Simulation summary

Within r²SCAN, an O atom (bonded to 2 In and 2 Zn; 2.51 Å from the defect) at an O vacancy (charge 0; the missing O was bonded to 2 In and 1 Zn; nearest metals In at 1.8 Å, In at 1.9 Å, Zn at 2.0 Å, Ga at 3.0 Å and Zn at 3.4 Å) in amorphous InGaZnO4 quenched at 3 K/ps (remark: not checked against measurements; a learned potential made the glass; with the core hole its sign may differ) is found to have an initial-state O 1s binding-energy shift (relative to its element's mean in the defect-free film) of -0.06 eV and an initial-state O 1s binding-energy shift (relative to the same atom without the defect) of 0.25 eV.